According to r2SCAN, O substituting for P in a sheet of BP (1 in 16) has an E_vac − E_CBM of 4.0 eV. According to PBE, the (110) surface of K2ClBr (P4/mmm) (13.1 Å film) has an E_vac − E_CBM of 1.5 eV. According to HSE06, the (001) surface of rock-salt CsCl (Fm-3m) (10.6 Å film) has an E_vac − E_CBM of 1.0 eV. According to HSE06, a (110) slab of AlLiH4 (P-43m) (11.3 Å film) has an E_vac − E_CBM of 3.0 eV. According to HSE06, a (110) slab of CuAsN2 (I-42d) (9.6 Å film) has an E_vac − E_CBM of 5.3 eV. According to optB88-vdW, a (10-11) slab of AlGaO3 (R-3) (4.0 Å film) has an E_vac − E_CBM of 3.9 eV. According to PBE+D3, a (100) slab of Cd4MgSSe4 (Imm2) (6.4 Å film) has an E_vac − E_CBM of 3.7 eV. According to LDA, an atomically thin sheet of Sb2STe2 (R3m) (2 layers) (remark: doubtful) has an E_vac − E_CBM of 4.2 eV. According to PBEsol, a (10-10) slab of AlSc2N3 (about 8 Å thick ({211} on the underlying cubic axes), with Y for the outermost Sc) has an E_vac − E_CBM of 2.4 eV. At the PBEsol level, a (11-20) slab of AlIn2NSb2 (P3m1) (8.3 Å film) shows an E_vac − E_CBM of 4.5 eV. At the r²SCAN+D3(BJ) level, a (11-20) film of Cd2PCl (about 9 Å thick (on the ordered crystal's own axes), with Sb for the outermost P) shows an E_vac − E_CBM of 4.1 eV. According to LDA, a (010) slab of In2BrI (Amm2) (4.6 Å film) has an E_vac − E_CBM of 3.6 eV. At the LDA level, the (11-20) surface of wurtzite SiGe (P63mc) (5.9 Å film, hydrogen-capped) shows an E_vac − E_CBM of 3.0 eV. At the PBE0@PBE level, an atomically thin sheet of PtZrHfS6 shows an E_vac − E_CBM of 4.3 eV. At the PBEsol level, a (110) film of LiAlF4 (about 9 Å thick) shows an E_vac − E_CBM of 3.0 eV. According to PBE+rVV10L, a (100) slab of cubic GeTe (Fm-3m) (6.0 Å film) has an E_vac − E_CBM of 3.4 eV. When GeTe (R3m) is measured, the electron affinity is 4.2 eV (2e+20 carriers per cm³, from Al-Al2O3-GeTe junction, tunnelling). At the PBE level, the (11-20) surface of 2H-CuGaO2 (P63/mmc) (4.5 Å film) shows an E_vac − E_CBM of 4.2 eV. According to HSE06, the (110) surface of zinc-blende GaSb (F-43m) (17.3 Å film) has an E_vac − E_CBM of 3.7 eV. In the lab, it shows an electron affinity of 4.06 eV (single crystal, (110) face, photoelectric threshold minus gap). According to PBE, a (100) slab of polar orthorhombic ZrO2 (13.3 Å film) has an E_vac − E_CBM of 3.6 eV. As measured, ZrO2 (phase not stated) has an electron affinity of 2.07 eV. According to PBEsol, a (11-20) slab of AlInCu2O4 (P-3m1) (4.6 Å film) has an E_vac − E_CBM of 4.1 eV. According to PBEsol+D3, a (110) slab of rutile ZnF2 (P42/mnm) (10.2 Å film) has an E_vac − E_CBM of 4.6 eV. At the HSE06 level, the (11-20) surface of wurtzite AlP (P63mc) (3.9 Å film) shows an E_vac − E_CBM of 3.5 eV. At the r²SCAN+D4 level, a (11-20) slab of ZnMgSe2 (P3m1) (6.2 Å film) shows an E_vac − E_CBM of 3.2 eV. According to PBE, an atomically thin sheet of BiSbSeTe2 (remark: doubtful) has an E_vac − E_CBM of 4.5 eV. At the PBE+D3 level, a (110) slab of GeSiO4 (I41md) (8.6 Å film) shows an E_vac − E_CBM of 5.5 eV. According to LDA, the (101) surface of tetragonal InTe (I4/mcm) (11.0 Å film) has an E_vac − E_CBM of 4.5 eV. According to rev-vdW-DF2, a (11-20) slab of Al2GaPAs2 (P3m1) (7.9 Å film) has an E_vac − E_CBM of 4.3 eV. According to BLYP, the (010) surface of Sc2GeHfO7 (Cm) (13.2 Å film) has an E_vac − E_CBM of 2.6 eV. According to PBE, a (100) slab of VTiO4 (Pmn21) (7.3 Å film) has an E_vac − E_CBM of 4.2 eV. At the PBEsol level, a (010) slab of Sn2PbO3 (P21/m) (5.9 Å film) shows an E_vac − E_CBM of 3.6 eV. At the PBE+D3(BJ) level, an atomically thin sheet of Bi2Te2S (R-3m) (1 layer) shows an E_vac − E_CBM of 4.4 eV. At the PBEsol level, a (11-20) slab of SnGe5 (P3m1) (8.4 Å film, hydrogen-capped) shows an E_vac − E_CBM of 3.8 eV.